First-principles data

the product complex of the gas-phase protolysis NiCl2 + HI → NiClI + HCl, triplet by r²SCAN-D4//ωB97X-D3(BJ) (remark: not checked against measurements) → ΔH_298 with respect to the isolated reactants -57.1 kJ mol⁻¹
hydroxylated m-HfO2(-111) slab with 2.3 singly coordinated and 2.3 bridge-bonded OH groups per nm² of surface, O atom (in C8H19HfO3; bonded to H and Hf, and to Hf of the surface) of the adsorbed product of the step O-Hf(OtBu)3* + H2O → O-Hf(OH)(OtBu)2* + tBuOH (earlier: Hf(OtBu)4 binds at O-H and loses OtBu as tBuOH), adsorbed at a surface density of 0.76 × 10¹⁴ per cm² by r²SCAN ΔSCF on r²SCAN+rVV10 geometries (remark: its lab check passed, but had no case like this; the product may have lower forms) → O 1s BE (vs. E_vac of the adsorbate-free surface, one-point calibration to experiment) 537.37 eV, E_B(O 1s) − E_B(substrate O 1s) 2.16 eV, ΔBE_initial(O 1s) vs. substrate peak 1.01 eV, relaxation contribution to the O 1s chemical shift with respect to the substrate peak 1.15 eV
Pt (Fm-3m, No. 225), kink on the close-packed B-type step (triangular microfacet) on the (111) surface, calculated on vicinal (9 11 5) with 8.0 Å wide terraces and a kink–kink distance of 6.9 Å, no reconstruction by LDA on rescaled PBEsol geometries (remark: the same calculation in r2SCAN+rVV10 missed its lab check) → kink formation energy E_k 326 meV, inverse linear density of thermal kinks estimated at 25 °C with no kink–kink interaction 45000 nm, inverse linear density of thermal kinks estimated at 200 °C with no kink–kink interaction 410 nm, inverse linear density of thermal kinks estimated at 400 °C with no kink–kink interaction 39 nm
freestanding anatase (I41/amd) TiO2 (101) slab with 6 cation layers, 2×1 cell, bare, 1 Si_Ti per 39 Å² cell, dopants in the outermost cation layer by one-shot HSE06 on r²SCAN+rVV10 orbitals and geometries (remark: the same calculation in r2SCAN+rVV10 missed its lab check) → E_seg (vs. middle of the slab, negative = favorable) 0.032 eV per Si